Calculated properties

o-phase HfO2(100) on an amorphous Al2O3 layer, O atom (bonded to 3 Hf at 2.03 to 2.16 Å; 5.8 Å into the orthorhombic HfO2 from the interface) in a stack by HSE06 ΔSCF (remark: atoms' shifts narrowly missed their lab check; one small model of the interface) -> O 1s binding energy minus its mean value inside the orthorhombic HfO2 -0.20 eV
amorphous InGaZnO4, O atom (of a hydroxyl; neighbours Ga at 1.86 Å (which has 5 O), In at 2.17 Å (6 O); H at 1.035 Å; 1.03 Å from the defect) at interstitial H (charge +1; as a hydroxyl; nearest metals Ga at 2.3 Å, Zn at 2.6 Å, In at 2.8 Å, In at 2.9 Å and In at 3.0 Å) by r²SCAN ΔSCF (remark: a learned potential made the glass; includes a lasting rearrangement of the glass; without the cell's charged background, about 0.2 eV higher per unit of positive charge) -> oxygen 1s core-level binding energy minus its mean value in the film without defects 0.58 eV
amorphous Al2O3 on amorphous SiO2, O atom (bonded to 3 Al at 1.74 to 1.92 Å; 1.0 Å into the amorphous Al2O3 from the interface) in a stack by PBEsol ΔSCF on HSE06 geometries (remark: atoms' shifts narrowly missed their lab check; one small model of the interface) -> EB − ⟨EB⟩ for O 1s (average taken inside the amorphous Al2O3) -0.19 eV, initial-state contribution to the O 1s core-level shift relative to the mean line inside the amorphous Al2O3 -0.14 eV, electronic relaxation contribution to the O 1s BE shift from the average over interior oxygen atoms of the amorphous Al2O3 -0.05 eV
amorphous Al2O3 with 7.2 OH per nm², O atom (bonded to C, and to Al of the surface) of intact adsorbed hexafluoroacetylacetone (enol), coverage 0.90 per nm² by HSE06 ΔSCF on r²SCAN+rVV10 geometries (remark: not checked against measurements; one small patch, and a learned potential made the glass; the surface is metastable, as it has a lower form) -> core-level O 1s binding-energy shift (relative to O bonded to C in gaseous Hhfac) -1.20 eV
N-incorporated SiO2 on Si(110), O atom (bonded to 2 Si at 1.61 to 1.64 Å with an angle of 161°; 3.1 Å from the defect's centre; 0.7 Å into the amorphous SiO2 from the interface) at a Si dangling bond (backed by three Si, a centre of the Pb family) (charge 0; spin moment 1 μB; 0.8 Å into the Si from the interface) in a stack by r²SCAN ΔSCF on HSE06 geometries (remark: atoms' shifts narrowly missed their lab check; one small model of the interface; the mean of any spin-split line) -> O 1s BE shift (reference: mean peak position inside the amorphous SiO2, defect absent) -0.90 eV
amorphous multicomponent oxide with In, Ga and Zn cations in a mole ratio of 2:1:2, O atom (of a hydroxyl; neighbours Zn at 2.03 Å (which has 5 O), In at 2.10 Å (5 O), Zn at 2.32 Å (6 O); H at 0.990 Å; 0.99 Å from the defect) at an O vacancy holding two H (charge +2; as one H on metal and a hydroxyl; the missing O was bonded to 3 In and 1 Ga; nearest metals Ga at 1.8 Å, In at 2.3 Å, In at 2.5 Å, In at 2.5 Å and Ga at 3.6 Å) by HSE06 ΔSCF on r²SCAN geometries (remark: a learned potential made the glass; without the cell's charged background, about 0.2 eV higher per unit of positive charge) -> oxygen 1s core-level binding energy minus its mean value in the film without defects 1.46 eV
bare Si(100), with buckled dimers (p(2×2)), O atom (bonded to C; O-C 1.18 Å) of intact adsorbed Co(CO)3(NO), coverage 0.85 per nm² by r²SCAN ΔSCF on r²SCAN+rVV10 geometries (remark: not checked against measurements; less sure, as electrons probably drifted into a level that the hole pulls down) -> EB(O 1s) − EB(O 1s, O bonded to C in Co(CO)3(NO) gas) -3.35 eV, screening contribution to the O 1s binding energy shift with respect to O bound to C in gaseous Co(CO)3(NO) -2.61 eV
amorphous multicomponent oxide with In, Ga and Zn cations in a mole ratio of 5:1:6, O atom (neighbours Zn at 1.99 Å (which has 4 O), Zn at 2.05 Å (4 O), In at 2.12 Å (5 O), In at 2.20 Å (6 O)), defect-free, quenched sample 1 by HSE06 ΔSCF on r²SCAN geometries (remark: not checked against measurements; a learned potential made the glass) -> oxygen 1s core-level binding energy minus its mean value in the film without defects 0.16 eV
low quartz (silicon dioxide), Br_{O}, charge +1, atom: O with 2 Si at 1.58 to 1.65 Å, 3.2 Å from the defect by HSE06 ΔSCF on r²SCAN geometries (remark: such values missed their lab check) -> O 1s XPS chemical shift relative to the defect-free host 1.36 eV
sinoite (disilicon dinitride oxide), O_{N}-Va_{N} complex, charge 0, atom: O with 2 Si at 1.64 to 1.66 Å, part of the defect by HSE06 ΔSCF on r²SCAN geometries (remark: such values missed their lab check) -> O 1s XPS chemical shift relative to the defect-free host 0.39 eV
amorphous HfO2/amorphous In3GaZn2O8 heterostructure, O atom (bonded to 1 Zn at 1.94 Å and 2 Hf at 2.03 to 2.15 Å; 0.1 Å into the amorphous HfO2 from the interface) in a stack by HSE06 ΔSCF (remark: atoms' shifts narrowly missed their lab check; one small model of the interface; includes this model's interface dipole) -> EB − ⟨EB⟩ for O 1s (average taken inside the amorphous In3GaZn2O8) -0.19 eV
Al2O3-covered, cation-terminated In0.5Ga0.5As(001), O atom (bonded to 4 Al at 1.81 to 1.99 Å; 3.9 Å from the defect's centre; 3.2 Å into the amorphous Al2O3 from the interface) at an O vacancy (charge +2; 5.8 Å into the amorphous Al2O3 from the interface) in a stack by HSE06 ΔSCF (remark: atoms' shifts narrowly missed their lab check; one small model of the interface; the alloy is an ordered stand-in; atoms move off their sites) -> O 1s BE shift (reference: mean peak position inside the amorphous Al2O3, defect absent) 0.80 eV
amorphous gallium zinc oxide with an atomic Ga:Zn ratio of 1:5, O atom (neighbours Zn at 1.93 Å (which has 4 O), Zn at 1.97 Å (4 O), Zn at 2.02 Å (4 O), Zn at 2.05 Å (4 O)), defect-free, quenched sample 2 by r²SCAN ΔSCF (remark: not checked against measurements; a learned potential made the glass) -> oxygen 1s core-level binding energy minus its mean value in the film without defects 0.47 eV
amorphous multicomponent oxide with In, Ga and Zn cations in a mole ratio of 1:1:2, O atom (neighbours Zn at 1.83 Å (which has 3 O), Ga at 1.85 Å (4 O), Zn at 1.95 Å (5 O); 3.45 Å from the defect) at an O vacancy holding one H (charge -1; as H on metal; the missing O was bonded to 1 Ga and 2 Zn; nearest metals Ga at 1.8 Å, Zn at 2.0 Å, Zn at 2.6 Å, Zn at 3.2 Å and Zn at 3.7 Å) by HSE06 ΔSCF on r²SCAN geometries (remark: not checked against measurements; a learned potential made the glass; it may ionize in a larger cell; metals trap two of the electrons, and in HSE06 such forms are almost never as stable as charge +1; includes a lasting rearrangement of the glass; without the cell's charged background, about 0.2 eV higher per unit of positive charge) -> oxygen 1s core-level binding energy minus its mean value in the film without defects -0.08 eV
amorphous Al2O3 on ZnO(11-20), O atom (bonded to 2 Al at 1.71 to 1.77 Å with an angle of 135°; 3.0 Å into the amorphous Al2O3 from the interface) in a stack by PBEsol ΔSCF on HSE06 geometries (remark: atoms' shifts narrowly missed their lab check; one small model of the interface; includes this model's interface dipole) -> oxygen 1s binding energy minus its average over the interior of the ZnO -0.83 eV, O 1s core-level shift in the initial-state approximation, referenced to the mean line inside the ZnO -1.83 eV, final-state contribution to the O 1s core-level shift relative to the mean line inside the ZnO 1.00 eV
amorphous multicomponent oxide with In, Ga and Zn cations in a mole ratio of 5:1:3, O atom (of a hydroxyl; neighbours Zn at 2.07 Å (which has 4 O), In at 2.19 Å (6 O), In at 2.29 Å (6 O); H at 0.987 Å; 0.99 Å from the defect) at interstitial H (charge -1; as a hydroxyl; nearest metals Zn at 2.4 Å, Zn at 2.4 Å, In at 2.7 Å, In at 2.7 Å and Ga at 2.7 Å) by LAK ΔSCF on r²SCAN geometries (remark: a learned potential made the glass; it may ionize in a larger cell; metals trap two of the electrons, and in HSE06 such forms are almost never as stable as charge +1; without the cell's charged background, about 0.2 eV higher per unit of positive charge) -> oxygen 1s core-level binding energy minus its mean value in the film without defects 2.04 eV
amorphous HfO2 on amorphous SiO2, O atom (bonded to 3 Hf at 2.04 to 2.09 Å; 2.2 Å from the defect's centre; 5.2 Å into the amorphous HfO2 from the interface) at an O vacancy (charge +1; spin moment 1 μB; 5.5 Å into the amorphous HfO2 from the interface) in a stack by HSE06 ΔSCF (remark: atoms' shifts narrowly missed their lab check; one small model of the interface; the mean of any spin-split line) -> O 1s BE shift (reference: mean peak position inside the amorphous HfO2, defect absent) 0.22 eV
Al-incorporated HfO2/SiO2 on Si(001), O atom (bonded to 1 Si at 1.64 Å and 2 Hf at 2.07 to 2.31 Å; 1.4 Å into the amorphous HfO2 from the SiO2/HfO2 interface nearest the channel's upper face) in a stack by PBEsol ΔSCF on HSE06 geometries (remark: atoms' shifts narrowly missed their lab check; one small model of the interface; a final state kept from drawing electrons into an empty level; includes this model's interface dipole) -> O 1s BE shift (vs. mean line inside the a-SiO2 on top of the channel) -0.22 eV, O 1s core-level shift in the initial-state approximation, relative to the average for atoms inside the amorphous SiO2 covering the top face of the channel 0.54 eV, screening term in ΔEB(O 1s), with zero at the interior mean of the a-SiO2 film on the top surface of the channel -0.76 eV
hydroxylated monoclinic ZrO2(-111), with 4.5 bridging OH per nm², O atom (in CH3O3S; bonded to S, and to Zr of the surface; one of 3 alike) of the adsorbed product of the step OH* + MeSO3H → O3SMe* + H2O, coverage 0.75 per nm² by HSE06 ΔSCF on r²SCAN+rVV10 geometries (remark: not checked against measurements; the product may have lower forms) -> O 1s core-electron binding energy (CEBE) shift referenced to O attached to S in an isolated CH3SO3H molecule -1.27 eV
bare AlN(10-10), O atom (bonded to H and O, and to Al of the surface) of intact adsorbed H2O2, coverage 1.08 per nm² by r²SCAN ΔSCF on r²SCAN+rVV10 geometries (remark: not checked against measurements; at best metastable, as a reacted form is lower; less sure, as electrons probably drifted into a level that the hole pulls down) -> ΔBE(O 1s) vs. O bonded to H and O in H2O2(g) -1.05 eV, final-state (screening) part of the O 1s shift (relative to O bonded to H and O in gaseous H2O2) -2.71 eV
amorphous In-Ga-Zn oxide (In:Ga:Zn = 4:1:1), O atom (of a hydroxyl; neighbours In at 2.11 Å (which has 5 O), Zn at 2.12 Å (4 O), Zn at 2.42 Å (5 O); H at 0.985 Å; 0.99 Å from the defect) at interstitial H (charge -1; as a hydroxyl; nearest metals Zn at 2.3 Å, Ga at 2.5 Å, In at 2.5 Å, Zn at 2.7 Å and Ga at 2.8 Å) by r²SCAN ΔSCF (remark: a learned potential made the glass; it may ionize in a larger cell; metals trap two of the electrons, and in HSE06 such forms are almost never as stable as charge +1; without the cell's charged background, about 0.2 eV higher per unit of positive charge) -> oxygen 1s core-level binding energy minus its mean value in the film without defects 0.79 eV
amorphous In2O3, O atom (of those within 4 Å) whose 1s level changes most at an O vacancy holding one H (charge +1) by HSE06 ΔSCF on r²SCAN geometries (remark: not checked against measurements; a learned potential made the glass; without the cell's charged background, about 0.2 eV higher per unit of positive charge; some sites include a lasting rearrangement of the glass) -> O 1s core-level shift (CLS) averaged over 12 sites and referenced to the mean O binding energy in the defect-free film 0.05 eV, ΔBE(O 1s) relative to the O mean in the defect-free film (min of 12 sites) -0.42 eV, shift in O 1s core-electron binding energy (ΔCEBE) from the O average of the film without defects, maximum of 12 sites 0.58 eV, mean O 1s core-level binding-energy shift over the 7 sites bonded to 3 In (relative to the O mean in the defect-free film) -0.09 eV, mean O 1s core-level binding-energy shift over the 5 sites bonded to 4 In (relative to the O mean in the defect-free film) 0.26 eV
bare MgO(100) surface, O atom (bonded to O and 2 Mg of the surface) of adsorbed atomic O, coverage 0.71 per nm² by r²SCAN ΔSCF on r²SCAN+rVV10 geometries (remark: not checked against measurements; less sure, as electrons probably drifted into a level that the hole pulls down) -> ΔBE(O 1s) vs. gas-phase H2O (reference O bonded to 2 H) -4.36 eV, final-state contribution to the O 1s core-level shift relative to O bonded to 2 H in gas-phase H2O -3.48 eV
(010)-oriented monoclinic HfO2 between (110)-oriented tungsten electrodes with an additional 5.6 oxygen atoms per square nanometre, O atom (bonded to 1 Hf at 2.11 Å and 3 W at 2.12 to 2.18 Å; 2.8 Å from the defect's centre; 1.2 Å outside the electrode's outer plane) at a W vacancy (in the electrode's outer plane) in a stack by r²SCAN ΔSCF (remark: atoms' shifts narrowly missed their lab check; one small model of the interface; the shift's zero is unsure by a few tenths of an eV) -> O 1s BE shift (zero at the mean line of defect-free monoclinic HfO2(010), 3–5.5 Å from the metal) 0.78 eV